When the (201) surface of Sc4Sb3Se in Cmmm is calculated with r2SCAN meta-GGA, the E_vac − E_F is 3.83 eV.
When the (11-1) surface of Ba9Nb10O30 in P-1 is calculated with r2SCAN meta-GGA, the E_vac − E_F is 2.44 eV.
When a (10-17)-oriented surface of Hf4ScN5 in No. 166 is calculated with r2SCAN+rVV10, the E_vac − E_F is 2.72 eV.
We ran r2SCAN meta-GGA on a (112)-oriented surface of Ga3Ir4Mn in No. 47 and found that its E_vac − E_F is 5.03 eV.
We ran r2SCAN meta-GGA on a (112)-oriented surface of Ta4GeB in No. 125 and found that its E_vac − E_F is 3.98 eV.
When a (001)-oriented surface of Ag3SiTe4 in No. 121 is calculated with r2SCAN meta-GGA, the E_vac − E_F is 5.34 eV.
When a (100)-oriented surface of B2 RuZr is calculated with r2SCAN meta-GGA, the E_vac − E_F is 3.34 eV.
When a (201)-oriented surface of Mo2Ti2C3 in No. 12 is calculated with r2SCAN meta-GGA, the E_vac − E_F is 3.89 eV.